Calculated properties

formula, space group, system, measured, theory, remark, result
(10-10) La3Te2S surface, P-3m1, 11.2 Å thick, -, HSE06, doubtful: it includes the strain energy of another functional's geometry, surface formation energy 0.95 J/m²
Sn2SSe3, Pmn21, "sheet, 2 layers", -, MGGAC, doubtful, ionization energy 6.74 eV
Mn-Co compound Mn3Co2, C2/m, "(110) slab, 8.8 Å thick", -, r²SCAN, doubtful: it includes the strain energy of another functional's geometry, surface formation energy 3.58 J/m²
ZnTaVO6, Cm, -, -, r²SCAN, doubtful, CBM effective mass 2.91 mₑ
Ir-Pt-Al compound Ir3PtAl4, P4/mmm, "(110) slab, 6.2 Å thick", -, HISS, -, computed band-gap energy 0.00 eV
Mg2CoBr6 (magnesium cobalt bromide), P-31m, "sheet, 1L", -, rev-vdW-DF2, -, CBM depth below vacuum 6.02 eV
InGa3AlP5 (indium gallium aluminum phosphide), Cm, -, -, GGA-PBEsol, -, V/N 21.2 Å³/atom
Ba4ZnHgO6 (barium zinc mercury oxide), Cc, -, -, HSE06, -, formation energy per atom -2.08 eV per atom
Cs2Ag2ZrS3Se, P1, -, -, DD-PBE0, -, computed largest eigenvalue gap in the neighborhood of the Fermi level 3.552 eV; computed energy separation between the highest filled and lowest empty states 3.552 eV
Pb7S2Te5, P-1, "Al replacing Pb (Al_{Pb}) (next to 6 Te), 1/14 substitution", -, OFR2, doubtful: it includes the strain energy of another functional's geometry, substitutional energy 0.74 eV
Ti3InS6, R-3, "Sc substituting for In, 1 in 4", -, r²SCAN, doubtful, substitutional energy -2.92 eV
Ba5SnS6 (barium tin sulfide), C2/m, -, -, SOGGA, -, V/N 30.1 Å³/atom
ScTi2PtN (scandium titanium platinum nitride), I4/mcm, "(100) slab, 8.5 Å thick", -, r²SCAN, -, work function 3.05 eV
D022 VPd3, -, -, "a = 3.847, c = 7.753 Å (D022)", GGA-PBEsol, not the ground state, lattice parameter a 3.814 Å; lattice parameter c 7.705 Å; calculated density 10.97 g/cc; ⟨dNN⟩ 2.697 Å; smallest interatomic separation 2.697 Å
Ca-Au-In compound CaAuIn2, Cmcm, "(010) slab, 10.8 Å thick", -, HISS+SOC, doubtful: it includes the strain energy of another functional's geometry, surface formation energy 0.72 J/m²
RbNa2Au3BiSb, R3m, -, -, HSE12, -, mixing energy relative to RbNa2Au3Bi2 and RbNa2Au3Sb2 in the R-3m structure 1.110 meV/atom
Nb-Mn compound Nb8Mn, I4/mmm, -, -, vdW-DF3-opt2, -, density of electronic states g(E) within roughly 0.4 eV on either side of the Fermi level 1.149 states/eV per atom
W-Rh-Al compound W2RhAl5, P4/mmm, "neutral Al-on-Rh antisite (Al_{Rh}), supercell size: 32 atoms", -, SCAN, -, density of electronic states g(E) within roughly 0.4 eV on either side of the Fermi level 0.464 states/eV per atom
titanium disilicide, P3_212, "Ni replacing Ti (Ni_{Ti}), 1/9 substitution", -, GGA-PBEsol, -, substitutional energy 1.76 eV
Hf2S3Se, Pm, "sheet, number of layers: 4", -, rVV10, -, computed lowest direct bandgap 0.920 eV
InGa3Se4 (indium gallium selenide), P2/m, "sheet, number of layers: 2", -, r2SCAN-L, -, CBM depth below vacuum 3.94 eV
Ba-Pt-Zn compound BaPtZn, P6_3/mmc, "(11-20) slab, 8.8 Å thick", -, r²SCAN, -, ⟨dNN⟩ 2.756 Å; vertical distance between the film's topmost and bottommost nuclei 6.743 Å; smallest interatomic separation 2.470 Å
La-Ir-Zn compound La5Ir2Zn5, C2/m, -, -, PET-OMat-S (machine-learned potential), -, V/N 25.2 Å³/atom
InGeTe3, P-31m, "Bi substituting for Te, 5.56% Bi", -, r2SCAN+D3(BJ), -, lattice parameter a 7.158 Å; lattice parameter c 7.248 Å; average distance from the impurity site to its closest neighbour 2.712 Å; relative change in mean atomic volume 0.173 %